Relaxed structures from a DFT study of a Ge vacancy near the interface of SiO2 on relaxed Si0.25Ge0.75(001)

They can include metastable forms and reference structures, such as a clean host or a free molecule. Learned potentials proposed many of the starting structures, and made any amorphous part.

A periodic cell (Ge69H4O72Si66, charge +1, net moment 1 μB), relaxed in r2SCAN:
211
Lattice="11.2212 0 0 0 11.2212 0 0.0683 0.5976 30.4881" pbc="T T T"
O 10.561 5.553 0.147
O 11.16 0.282 0.384
Ge 6.674 1.132 0.501
Ge 1.667 7.391 0.482
O 5.383 9.248 0.456
O 3.588 11.083 0.455
Si 4.79 4.779 0.731
Si 0.981 1.466 0.826
Si 6.687 6.319 0.777
Si 10.081 10.349 0.819
Si 9.643 4.454 0.912
Si 5.885 8.333 1.724
Si 2.782 0.344 1.827
Ge 5.67 2.884 1.944
Ge 2.892 5.78 1.873
Ge 8.341 0.157 2.034
Ge 0.081 8.607 1.956
Ge 11.046 2.997 2.14
Ge 8.3 5.648 2.399
Ge 1.455 4.374 3.337
Ge 4.293 7.22 3.277
Ge 7.035 9.796 3.319
Ge 1.577 9.977 3.293
Ge 4.193 1.566 3.363
Ge 9.864 7.22 3.423
Ge 9.687 1.56 3.538
Ge 6.999 4.067 3.675
Ge 0.044 0.124 4.74
Si 2.898 8.584 4.732
Si 2.827 2.974 4.766
Ge 0.012 5.737 4.798
Ge 5.564 5.706 4.797
Si 8.438 8.58 4.83
Ge 5.61 11.261 4.751
Si 8.42 2.774 5.132
Ge 1.428 1.583 6.143
Ge 1.474 7.183 6.1
Si 4.195 9.933 6.145
Si 9.93 9.873 6.079
Si 4.178 4.326 6.169
Si 9.835 4.332 6.217
Ge 7.034 7.144 6.152
Ge 7.059 1.214 6.461
Ge 2.847 0.153 7.538
Ge 5.642 8.628 7.531
Ge 5.604 2.918 7.58
Ge 0.016 2.965 7.582
Ge 8.445 5.75 7.572
Ge 2.841 5.767 7.584
Ge 0.032 8.586 7.586
Ge 7.105 10.238 8.693
Ge 9.791 1.534 8.926
Ge 4.16 1.604 9.022
Ge 7.037 4.333 8.986
Ge 1.419 4.382 9.002
Ge 4.239 7.216 8.974
Ge 9.8 7.211 8.984
Ge 1.458 9.987 8.997
Si 8.427 8.753 10.229
Ge 5.653 11.419 10.343
Si 2.817 3.032 10.402
Si 8.469 2.964 10.352
Ge 5.615 5.777 10.369
Ge 11.195 5.768 10.393
Si 2.86 8.598 10.38
Ge 11.227 11.391 10.384
Ge 1.445 7.174 11.741
Ge 7.033 7.288 11.666
Si 4.259 9.979 11.711
Si 9.792 9.994 11.701
Ge 1.442 1.643 11.78
Ge 7.077 1.621 11.766
Si 9.811 4.345 11.751
Si 4.208 4.395 11.756
Ge 5.653 3.079 13.139
Ge 8.416 5.794 13.071
Ge 11.164 8.566 13.056
Ge 2.914 11.413 13.108
Ge 11.225 3.034 13.206
Ge 2.819 5.737 13.191
Ge 5.592 8.602 13.158
Ge 8.476 11.39 13.161
Ge 1.391 9.98 14.377
Ge 9.83 7.108 14.529
Ge 4.339 1.63 14.555
Ge 9.831 1.621 14.618
Ge 6.998 4.512 14.634
Ge 4.142 7.21 14.608
Ge 7.086 9.941 14.559
Ge 1.442 4.361 14.714
Si 8.503 8.543 15.91
Si 2.659 8.617 15.884
Ge 0.086 11.367 15.921
Si 2.882 2.889 16.024
Si 8.422 3.06 15.953
Ge 5.756 11.389 15.974
Ge 11.232 5.835 16.116
Ge 5.564 5.941 16.118
Ge 3.771 10.386 17.003
Si 2.042 0.874 17.105
Si 10.309 9.532 17.083
Si 0.833 7.854 17.238
Si 7.215 1.581 17.314
Si 4.268 4.314 17.362
Si 7.059 7.402 17.416
Ge 9.896 4.225 17.473
H 10.919 3.173 17.927
O 8.425 0.932 18.251
O 7.737 6.284 18.372
O 6.487 8.559 18.444
Si 5.548 2.683 18.529
O 3.303 5.104 18.474
H 3.976 10.02 18.468
O 9.889 9.968 18.616
O 1.864 0.812 18.762
O 1.022 7.724 18.885
O 4.369 1.617 18.955
Si 8.879 5.519 19.223
Si 9.004 11.108 19.352
O 0.896 5.236 19.617
Si 2.93 1.599 19.702
Si 2.387 4.642 19.734
O 2.281 3.058 19.805
O 9.948 6.627 19.756
O 6.229 3.192 19.906
Si 6.65 9.175 19.941
Si 0.33 6.717 19.955
O 7.697 10.401 20.005
O 9.961 0.632 20.446
O 8.155 4.845 20.514
O 5.203 9.698 20.478
Si 6.706 4.281 20.983
O 5.583 5.445 21.024
O 7.152 8.027 20.989
O 2.986 5.128 21.141
O 3.182 1.017 21.17
O 3.958 7.518 21.267
O 0.683 7.146 21.465
Si 4.221 5.983 21.696
Si 4.414 9.001 21.724
Si 10.552 11.473 21.922
O 10.048 9.955 22.134
O 3.123 9.844 22.183
O 0.942 11.464 22.162
O 6.827 3.511 22.384
Si 2.55 11.357 22.36
Si 6.935 8.001 22.6
O 5.534 8.791 22.906
O 9.898 1.239 23.015
O 6.894 6.485 23.149
Si 0.515 6.895 23.052
O 4.221 5.815 23.305
O 11.037 5.476 23.377
O 8.146 8.688 23.372
Si 9.671 9.145 23.469
O 10.753 7.991 23.688
O 3.086 0.656 23.799
O 1.938 6.99 23.8
Si 6.56 3.059 23.908
O 5.18 2.243 24.071
O 7.711 2.012 24.336
Si 9.322 1.953 24.344
O 9.859 3.453 24.362
Si 3.212 6.285 24.485
Si 10.144 4.994 24.637
Si 7.181 5.928 24.65
O 6.571 4.428 24.797
O 8.783 5.847 24.821
O 9.706 10.073 24.755
Si 4.073 1.376 24.867
O 2.797 4.99 25.345
O 3.939 7.359 25.447
O 9.795 1.214 25.708
O 3.177 2.414 25.715
O 6.539 6.986 25.711
O 4.753 11.563 25.935
O 10.974 5.148 26.013
Si 10.232 10.907 25.989
O 0.625 10.8 26.121
Si 3.216 3.86 26.41
Si 5.197 7.574 26.44
O 5.223 9.141 26.868
O 4.657 4.173 27.074
Si 4.511 10.567 27.204
O 9.586 10.27 27.336
O 2.907 10.417 27.386
Si 1.429 11.018 27.513
O 2.191 3.841 27.639
Si 10.728 5.062 27.596
O 5.023 6.695 27.795
O 1.342 1.363 27.863
O 9.226 5.565 27.966
O 10.943 3.542 28.159
Si 5.24 5.143 28.218
O 0.57 6.076 28.301
Si 1.182 2.863 28.407
O 6.8 4.732 28.363
O 5.047 11.142 28.65
Si 10.294 9.737 28.685
O 0.636 10.199 28.671
O 10.319 8.14 28.899
Si 8.075 5.396 29.083
Si 0.155 7.061 29.518
O 4.521 4.944 29.661
H 7.426 2.302 29.755
O 7.552 6.785 29.794
O 9.49 10.396 29.921
O 1.552 2.852 29.979
O 8.682 4.436 30.267
Si 5.107 11.294 30.281
H 2.741 9.019 30.462

A periodic cell (Ge69H4O72Si66, charge +2), relaxed in r2SCAN:
211
Lattice="11.2212 0 0 0 11.2212 0 0.0683 0.5976 30.4881" pbc="T T T"
O 10.616 5.597 0.14
O 11.152 0.343 0.368
Ge 6.66 1.2 0.507
Ge 1.678 7.482 0.484
O 5.392 9.317 0.463
O 3.589 11.131 0.47
Si 4.808 4.84 0.705
Si 6.699 6.397 0.717
Si 0.985 1.52 0.798
Si 10.082 10.412 0.818
Si 9.66 4.516 0.879
Si 5.899 8.391 1.713
Si 2.772 0.412 1.823
Ge 2.913 5.851 1.853
Ge 8.346 0.226 2.029
Ge 5.667 2.961 1.951
Ge 0.106 8.696 1.986
Ge 11.065 3.06 2.107
Ge 8.332 5.769 2.315
Ge 1.475 4.434 3.311
Ge 4.298 7.288 3.272
Ge 7.066 9.849 3.315
Ge 4.165 1.629 3.358
Ge 9.856 7.302 3.414
Ge 1.588 10.088 3.351
Ge 9.722 1.625 3.512
Ge 7.038 4.235 3.592
Ge 5.599 0.108 4.689
Si 2.918 8.644 4.745
Ge 0.041 0.229 4.822
Si 2.813 3.052 4.786
Ge 0.059 5.804 4.771
Ge 5.578 5.78 4.789
Si 8.49 8.644 4.832
Si 8.469 2.951 5.008
Ge 1.486 7.242 6.12
Ge 7.074 7.192 6.124
Si 4.23 10 6.135
Ge 6.998 1.515 6.187
Si 4.194 4.388 6.164
Si 9.854 4.441 6.162
Si 9.878 10.001 6.176
Ge 1.375 1.77 6.289
Ge 5.583 2.969 7.549
Ge 2.791 5.739 7.542
Ge 2.832 0.2 7.561
Ge 8.478 5.772 7.6
Ge 0.04 8.604 7.558
Ge 5.616 8.598 7.55
Ge 8.466 11.355 7.556
Ge 1.36 4.213 8.84
Ge 4.229 1.568 9.014
Ge 7.043 4.341 8.968
Ge 4.207 7.175 8.973
Ge 9.85 7.207 9.002
Ge 7.05 9.946 9.007
Ge 1.476 9.965 8.99
Ge 9.793 1.5 9.075
Si 2.813 2.96 10.345
Ge 11.203 5.661 10.323
Si 8.481 3.018 10.374
Ge 5.607 5.75 10.368
Si 2.862 8.569 10.383
Si 8.44 8.583 10.388
Ge 0.081 11.368 10.428
Ge 5.651 11.368 10.407
Si 4.193 4.358 11.723
Ge 1.475 7.093 11.705
Si 4.249 9.943 11.749
Si 9.801 9.95 11.736
Ge 1.483 1.612 11.811
Ge 7.112 1.565 11.775
Si 9.838 4.324 11.784
Ge 7.03 7.176 11.762
Ge 11.19 8.499 13.043
Ge 5.661 3.048 13.12
Ge 8.43 5.721 13.132
Ge 2.925 11.369 13.146
Ge 0.031 2.999 13.222
Ge 2.832 5.687 13.19
Ge 5.595 8.563 13.187
Ge 8.508 11.359 13.191
Ge 1.408 9.919 14.384
Ge 9.84 7.075 14.545
Ge 4.37 1.584 14.56
Ge 9.858 1.592 14.639
Ge 4.15 7.165 14.619
Ge 7.098 9.908 14.573
Ge 1.46 4.329 14.726
Ge 7.003 4.453 14.662
Si 8.525 8.52 15.919
Si 2.676 8.574 15.897
Ge 0.103 11.317 15.923
Si 2.912 2.859 16.02
Si 8.434 3.015 15.97
Ge 5.78 11.36 15.992
Ge 11.253 5.807 16.127
Ge 5.576 5.905 16.126
Ge 3.793 10.347 17.005
Si 2.069 0.837 17.095
Si 10.324 9.502 17.103
Si 0.849 7.827 17.248
Si 7.235 1.55 17.339
Si 4.282 4.285 17.375
Si 7.073 7.379 17.418
Ge 9.914 4.196 17.477
H 10.946 3.138 17.902
O 8.457 0.901 18.25
O 7.759 6.246 18.346
O 6.511 8.537 18.442
Si 5.562 2.656 18.55
O 3.304 5.082 18.464
H 4.002 9.983 18.47
O 9.915 9.944 18.633
O 1.878 0.791 18.746
O 4.376 1.59 18.946
O 1.043 7.702 18.887
Si 8.894 5.498 19.222
Si 9.029 11.088 19.368
O 0.906 5.222 19.628
Si 2.937 1.579 19.698
Si 2.396 4.624 19.737
O 9.96 6.614 19.737
O 2.288 3.039 19.787
O 6.234 3.17 19.925
Si 6.668 9.157 19.944
Si 0.34 6.705 19.963
O 7.713 10.385 20.002
O 9.982 0.629 20.449
O 8.166 4.826 20.505
O 5.219 9.684 20.468
Si 6.716 4.274 20.991
O 5.598 5.442 21.01
O 7.173 8.01 20.986
O 3.008 5.108 21.136
O 3.19 1.002 21.163
O 3.965 7.512 21.244
O 0.677 7.159 21.464
Si 4.236 5.981 21.686
Si 4.426 8.989 21.716
Si 10.566 11.484 21.934
O 3.14 9.836 22.181
O 10.038 9.976 22.151
O 0.957 11.454 22.165
O 6.842 3.519 22.395
Si 2.564 11.348 22.363
Si 6.952 7.987 22.6
O 5.547 8.774 22.894
O 9.927 1.272 23.015
O 6.913 6.471 23.148
Si 0.519 6.919 23.056
O 4.242 5.833 23.294
O 11.023 5.508 23.372
O 8.159 8.674 23.375
Si 9.674 9.16 23.486
O 10.783 8.031 23.703
O 3.105 0.656 23.794
O 1.951 6.995 23.781
Si 6.576 3.067 23.919
O 5.191 2.259 24.074
O 7.726 2.016 24.337
Si 9.338 1.978 24.344
O 9.854 3.485 24.368
Si 3.229 6.306 24.471
Si 10.148 5.023 24.642
Si 7.19 5.939 24.66
O 6.59 4.435 24.811
O 8.791 5.876 24.849
O 9.681 10.095 24.768
Si 4.083 1.388 24.863
O 2.828 5.007 25.329
O 3.942 7.393 25.428
O 9.82 1.243 25.707
O 3.179 2.425 25.706
O 6.535 7.008 25.703
O 4.762 11.58 25.936
O 11.003 5.181 26.004
Si 10.23 10.932 25.992
O 0.623 10.802 26.123
Si 3.23 3.874 26.394
Si 5.194 7.601 26.43
O 5.215 9.163 26.882
O 4.67 4.172 27.07
Si 4.512 10.594 27.207
O 9.581 10.317 27.35
O 2.907 10.458 27.398
Si 1.425 11.053 27.51
O 2.196 3.876 27.615
Si 10.756 5.121 27.587
O 1.32 1.403 27.84
O 5.009 6.71 27.777
O 9.253 5.634 27.945
O 10.954 3.607 28.172
Si 5.251 5.163 28.195
O 6.819 4.776 28.331
O 0.598 6.143 28.285
Si 1.187 2.903 28.386
Si 10.294 9.783 28.692
O 0.634 10.249 28.684
O 5.046 11.186 28.653
O 10.323 8.186 28.907
Si 8.088 5.461 29.042
Si 0.181 7.122 29.505
O 4.546 4.968 29.65
O 7.547 6.856 29.733
H 7.416 2.394 29.776
O 9.489 10.426 29.94
O 1.582 2.883 29.955
O 8.691 4.513 30.24
Si 5.102 11.352 30.278
H 2.767 9.102 30.478

A periodic cell (Ge69H4O72Si66, charge +3, net moment 1 μB), relaxed in r2SCAN:
211
Lattice="11.2212 0 0 0 11.2212 0 0.0683 0.5976 30.4881" pbc="T T T"
O 10.59 5.587 0.134
O 11.152 0.306 0.409
Ge 6.666 1.172 0.488
Ge 1.666 7.426 0.454
O 5.38 9.303 0.472
O 3.588 11.125 0.459
Si 4.789 4.819 0.695
Si 6.692 6.376 0.711
Si 0.981 1.493 0.807
Si 10.081 10.364 0.824
Si 9.652 4.501 0.877
Si 5.887 8.373 1.714
Si 2.78 0.37 1.826
Ge 5.664 2.94 1.93
Ge 2.899 5.819 1.859
Ge 8.338 0.203 2.024
Ge 0.107 8.619 1.973
Ge 11.052 3.041 2.122
Ge 8.312 5.755 2.333
Ge 4.171 1.615 3.347
Ge 1.461 4.403 3.325
Ge 4.293 7.262 3.268
Ge 7.069 9.825 3.311
Ge 1.589 10.017 3.296
Ge 9.87 7.254 3.442
Ge 9.71 1.593 3.505
Ge 7.014 4.192 3.575
Ge 0.066 0.142 4.726
Si 2.924 8.611 4.744
Ge 5.601 11.292 4.691
Si 2.811 3.013 4.784
Ge 0.043 5.744 4.819
Ge 5.565 5.763 4.787
Si 8.465 8.626 4.846
Si 8.435 2.946 4.984
Ge 1.491 7.204 6.117
Ge 7.067 7.17 6.141
Si 4.242 9.972 6.147
Ge 7.02 1.505 6.201
Ge 1.394 1.589 6.18
Si 9.843 4.328 6.25
Si 4.184 4.356 6.167
Si 9.933 9.978 6.155
Ge 2.865 0.159 7.538
Ge 5.645 8.599 7.538
Ge 8.508 11.331 7.547
Ge 5.588 2.959 7.564
Ge 2.812 5.738 7.567
Ge 8.466 5.777 7.58
Ge 0.056 8.572 7.563
Ge 11.109 2.838 7.698
Ge 4.209 1.575 9.012
Ge 1.394 4.301 9.002
Ge 7.067 4.334 8.964
Ge 4.222 7.189 8.964
Ge 9.846 7.196 9.003
Ge 1.468 9.978 8.974
Ge 7.09 9.975 9.01
Si 2.854 2.999 10.401
Si 8.457 3.03 10.423
Ge 11.239 5.749 10.403
Ge 5.617 5.766 10.4
Si 2.872 8.581 10.411
Si 8.449 8.584 10.398
Ge 0.051 11.383 10.397
Ge 5.649 11.382 10.406
Si 9.796 9.994 11.717
Ge 1.453 1.64 11.785
Ge 7.119 1.576 11.775
Si 9.867 4.335 11.778
Si 4.222 4.372 11.765
Ge 1.474 7.155 11.76
Ge 7.04 7.189 11.772
Si 4.256 9.957 11.752
Ge 8.426 5.726 13.145
Ge 11.21 8.569 13.072
Ge 2.905 11.37 13.139
Ge 0.033 3.015 13.243
Ge 5.681 3.072 13.155
Ge 2.839 5.716 13.223
Ge 5.597 8.576 13.207
Ge 8.506 11.373 13.206
Ge 1.401 9.965 14.428
Ge 9.854 7.094 14.544
Ge 4.355 1.603 14.557
Ge 4.155 7.185 14.645
Ge 7.102 9.921 14.585
Ge 9.858 1.607 14.655
Ge 1.465 4.345 14.747
Ge 7.019 4.463 14.696
Si 8.523 8.525 15.925
Si 2.68 8.598 15.921
Si 2.913 2.871 16.039
Si 8.45 3.03 16.001
Ge 0.098 11.35 15.964
Ge 5.767 11.373 15.992
Ge 11.251 5.822 16.145
Ge 5.58 5.919 16.15
Ge 3.796 10.366 17.032
Si 2.068 0.854 17.129
Si 10.321 9.511 17.117
Si 7.232 1.559 17.348
Si 0.852 7.842 17.265
Si 4.284 4.296 17.398
Si 7.076 7.392 17.44
Ge 9.918 4.21 17.518
H 10.96 3.163 17.939
O 8.446 0.886 18.246
O 7.761 6.258 18.364
O 3.301 5.095 18.476
O 6.509 8.552 18.451
H 4.02 10.006 18.494
Si 5.567 2.666 18.571
O 9.886 9.926 18.642
O 1.886 0.795 18.774
O 1.046 7.723 18.901
O 4.378 1.611 18.978
Si 8.895 5.522 19.255
Si 9.013 11.082 19.379
O 0.901 5.242 19.628
Si 2.936 1.596 19.728
Si 2.387 4.637 19.749
O 2.276 3.052 19.788
O 9.962 6.642 19.751
O 6.275 3.182 19.922
Si 0.343 6.725 19.979
Si 6.655 9.164 19.96
O 7.695 10.396 20.021
O 9.978 0.62 20.446
O 8.169 4.857 20.54
O 5.202 9.684 20.475
Si 6.722 4.281 21.012
O 5.585 5.429 21.024
O 7.159 8.013 20.996
O 2.996 5.112 21.15
O 3.182 1.022 21.193
O 3.96 7.508 21.258
O 0.685 7.17 21.479
Si 4.227 5.978 21.703
Si 4.411 8.989 21.727
Si 10.555 11.47 21.935
O 10.038 9.957 22.145
O 3.122 9.837 22.178
O 0.944 11.457 22.172
O 6.845 3.511 22.407
Si 2.55 11.347 22.376
Si 6.937 7.992 22.612
O 5.533 8.779 22.905
O 9.892 1.245 23.01
Si 0.518 6.921 23.069
O 6.898 6.474 23.154
O 4.229 5.824 23.31
O 11.036 5.5 23.375
O 8.144 8.682 23.385
Si 9.664 9.155 23.488
O 10.761 8.016 23.714
O 3.091 0.642 23.811
O 1.946 7.01 23.801
Si 6.566 3.059 23.93
O 5.176 2.256 24.076
Si 9.32 1.965 24.338
O 9.833 3.473 24.322
O 7.708 2.002 24.358
Si 3.217 6.302 24.485
Si 10.14 5.003 24.625
Si 7.188 5.931 24.661
O 6.583 4.429 24.817
O 8.79 5.866 24.838
O 9.684 10.097 24.766
Si 4.072 1.385 24.867
O 2.796 5.006 25.341
O 3.942 7.377 25.447
O 9.827 1.247 25.704
O 3.165 2.42 25.71
O 6.542 6.995 25.716
O 4.755 11.579 25.942
O 10.982 5.123 25.999
Si 10.232 10.934 25.988
O 0.624 10.795 26.127
Si 3.211 3.869 26.395
Si 5.201 7.591 26.435
O 5.228 9.155 26.879
O 4.653 4.176 27.065
Si 4.512 10.579 27.198
O 9.581 10.321 27.349
O 2.909 10.427 27.4
Si 1.43 11.027 27.512
O 2.188 3.857 27.629
Si 10.736 5.069 27.578
O 5.019 6.71 27.793
O 1.337 1.373 27.863
O 9.236 5.585 27.95
O 10.943 3.562 28.18
Si 5.232 5.156 28.194
O 0.576 6.095 28.275
Si 1.184 2.876 28.391
O 6.793 4.746 28.358
O 5.046 11.167 28.649
Si 10.294 9.762 28.677
O 0.636 10.222 28.686
O 10.317 8.162 28.88
Si 8.071 5.432 29.045
Si 0.161 7.087 29.477
O 4.511 4.962 29.645
O 7.546 6.835 29.736
H 7.435 2.369 29.767
O 9.496 10.389 29.943
O 1.565 2.862 29.97
O 8.668 4.494 30.26
Si 5.099 11.334 30.266
H 2.756 9.061 30.484

A periodic cell (Ge69H4O72Si66, net moment 2 μB), relaxed in r2SCAN:
211
Lattice="11.2212 0 0 0 11.2212 0 0.0683 0.5976 30.4881" pbc="T T T"
O 10.57 5.57 0.112
O 11.144 0.313 0.368
Ge 6.671 1.177 0.513
Ge 1.668 7.425 0.493
O 5.375 9.3 0.467
O 3.577 11.126 0.45
Si 4.795 4.822 0.719
Si 6.683 6.383 0.733
Si 0.975 1.487 0.821
Si 10.082 10.373 0.836
Si 9.636 4.499 0.902
Si 5.884 8.373 1.725
Si 2.767 0.376 1.832
Ge 5.662 2.938 1.94
Ge 2.905 5.815 1.878
Ge 8.345 0.192 2.04
Ge 0.096 8.64 1.975
Ge 11.051 3.038 2.115
Ge 8.309 5.756 2.336
Ge 1.455 4.407 3.34
Ge 4.298 7.265 3.29
Ge 7.05 9.823 3.331
Ge 1.582 10.025 3.32
Ge 4.173 1.604 3.353
Ge 9.86 7.271 3.446
Ge 9.712 1.597 3.527
Ge 7.011 4.193 3.595
Ge 5.604 11.309 4.71
Ge 0.043 0.135 4.755
Si 2.813 3.006 4.775
Ge 5.567 5.748 4.799
Ge 0.03 5.767 4.8
Si 2.915 8.621 4.752
Si 8.475 8.63 4.847
Si 8.433 2.941 4.998
Ge 1.475 7.216 6.127
Ge 7.061 7.172 6.15
Ge 7.043 1.472 6.231
Ge 1.395 1.609 6.167
Si 9.862 4.347 6.232
Si 4.176 4.359 6.178
Si 4.231 9.976 6.159
Si 9.859 10.008 6.194
Ge 2.837 0.166 7.539
Ge 5.646 8.613 7.544
Ge 5.596 2.947 7.55
Ge 2.804 5.75 7.568
Ge 8.467 5.764 7.574
Ge 0.025 8.596 7.554
Ge 8.609 0.243 7.692
Ge 11.108 2.854 7.682
Ge 4.216 7.199 8.948
Ge 4.201 1.577 9.01
Ge 1.392 4.311 8.976
Ge 7.114 4.271 8.962
Ge 9.831 7.199 9.005
Ge 1.387 10.038 8.98
Ge 7.102 9.995 8.967
Ge 11.083 0.305 10.313
Si 8.571 2.878 10.354
Si 2.828 2.995 10.387
Ge 5.627 5.737 10.37
Ge 11.219 5.73 10.386
Si 2.831 8.607 10.388
Si 8.43 8.6 10.382
Ge 5.649 11.372 10.384
Si 4.211 4.361 11.745
Ge 1.446 7.155 11.737
Ge 7.032 7.181 11.749
Si 4.239 9.966 11.734
Si 9.8 9.999 11.702
Ge 1.417 1.609 11.752
Ge 7.109 1.588 11.758
Si 9.834 4.307 11.755
Ge 5.662 3.056 13.139
Ge 8.419 5.717 13.123
Ge 11.185 8.563 13.055
Ge 2.887 11.382 13.119
Ge 0.03 3.013 13.216
Ge 2.827 5.718 13.192
Ge 5.583 8.571 13.177
Ge 8.477 11.356 13.184
Ge 1.389 9.958 14.405
Ge 9.84 7.092 14.526
Ge 4.336 1.601 14.551
Ge 9.842 1.6 14.622
Ge 4.139 7.186 14.623
Ge 7.082 9.912 14.574
Ge 1.455 4.343 14.722
Ge 7.001 4.458 14.669
Si 8.511 8.519 15.92
Si 2.663 8.596 15.907
Ge 0.084 11.347 15.943
Si 2.893 2.87 16.033
Si 8.43 3.018 15.977
Ge 5.754 11.364 15.985
Ge 11.243 5.821 16.121
Ge 5.565 5.919 16.132
Ge 3.772 10.368 17.023
Si 2.044 0.858 17.119
Si 10.312 9.509 17.1
Si 0.838 7.833 17.249
Si 7.218 1.55 17.33
Si 4.271 4.295 17.378
Si 7.063 7.386 17.423
Ge 9.903 4.21 17.478
H 10.927 3.169 17.957
O 8.425 0.899 18.273
O 7.738 6.27 18.386
Si 5.556 2.667 18.54
O 3.302 5.077 18.498
O 6.497 8.549 18.455
H 3.975 10.01 18.491
O 9.893 9.934 18.641
O 1.865 0.808 18.78
O 1.03 7.709 18.9
O 4.37 1.611 18.972
Si 8.886 5.503 19.224
Si 9.014 11.082 19.369
Si 2.933 1.589 19.717
O 0.897 5.226 19.655
Si 2.387 4.628 19.761
O 9.948 6.617 19.764
O 2.281 3.045 19.854
O 6.236 3.171 19.923
Si 0.329 6.712 19.968
Si 6.66 9.159 19.951
O 7.712 10.38 20.037
O 9.977 0.617 20.454
O 8.163 4.832 20.521
O 5.217 9.691 20.493
Si 6.717 4.267 20.99
O 5.588 5.426 21.034
O 7.156 8.005 20.997
O 3.194 0.994 21.18
O 2.989 5.126 21.164
O 3.976 7.511 21.275
O 0.666 7.168 21.476
Si 4.232 5.976 21.707
Si 4.428 8.992 21.737
Si 10.564 11.471 21.932
O 3.137 9.83 22.205
O 10.048 9.96 22.158
O 0.954 11.451 22.178
O 6.851 3.507 22.396
Si 2.562 11.345 22.375
Si 6.946 7.984 22.608
O 5.55 8.782 22.918
O 9.915 1.253 23.015
Si 0.517 6.918 23.063
O 6.901 6.469 23.155
O 4.237 5.821 23.318
O 11.028 5.504 23.385
O 8.162 8.661 23.379
Si 9.674 9.153 23.495
O 10.781 8.024 23.726
O 3.097 0.652 23.81
O 1.95 7 23.787
Si 6.574 3.056 23.916
O 5.19 2.245 24.066
O 7.72 2.002 24.346
Si 9.333 1.965 24.342
O 9.842 3.475 24.342
Si 3.219 6.302 24.487
Si 10.141 5.009 24.645
Si 7.182 5.929 24.663
O 6.587 4.422 24.81
O 8.784 5.865 24.842
O 9.668 10.095 24.772
Si 4.081 1.388 24.871
O 2.794 5.012 25.346
O 3.937 7.386 25.441
O 9.825 1.239 25.706
O 3.183 2.438 25.699
O 6.53 6.997 25.707
O 4.764 11.588 25.946
O 10.981 5.142 26.012
Si 10.231 10.924 25.998
O 0.624 10.787 26.112
Si 3.217 3.879 26.408
Si 5.194 7.597 26.439
O 5.225 9.164 26.867
O 4.658 4.195 27.064
Si 4.515 10.591 27.216
O 9.586 10.311 27.353
O 2.908 10.44 27.375
Si 1.427 11.035 27.504
O 2.189 3.855 27.63
Si 10.735 5.084 27.601
O 1.329 1.387 27.816
O 5.01 6.716 27.787
O 9.23 5.59 27.949
O 10.945 3.566 28.169
Si 5.239 5.165 28.213
O 6.802 4.763 28.336
O 0.583 6.104 28.28
Si 1.182 2.875 28.401
Si 10.3 9.762 28.697
O 0.64 10.235 28.673
O 5.043 11.171 28.655
O 10.339 8.163 28.872
Si 8.072 5.438 29.065
Si 0.177 7.09 29.507
O 4.519 4.968 29.649
O 7.534 6.838 29.735
H 7.422 2.334 29.759
O 9.494 10.398 29.939
O 1.572 2.841 29.962
O 8.667 4.486 30.255
Si 5.101 11.343 30.293
H 2.741 9.047 30.458
